DFT results

When H elimination from adsorbed cyclo[CH₂CH₂CH₂CH₂CH] to adsorbed cyclo[CH₂CH₂CH₂CHCH] plus adsorbed H on the Si-terminated Mo₅Si₃(110) surface is calculated with rev-vdW-DF2, the C-H separation at the saddle point for the dissociating bond is 1.57 Å, the magnitude of the imaginary frequency at the transition state in the rigid-slab approximation is 845 1/cm, the net atomic Bader charges summed over the adsorbate in the transition state is -0.88 e and the zero-point energy contribution to the forward activation barrier is -0.17 eV. We ran rev-vdW-DF2 on the formation of CF₃C(O)CC(CF₃)O* and H* from an adsorbed hfac ligand on the Ir(100) facet (hfac: hexafluoroacetylacetonate) and found that its C-H separation at the saddle point for the dissociating bond is 1.36 Å, its magnitude of the imaginary frequency at the transition state in the rigid-slab approximation is 634 1/cm, its net atomic Bader charges summed over the adsorbate in the transition state is -1.11 e and its zero-point energy contribution to the forward activation barrier is -0.16 eV.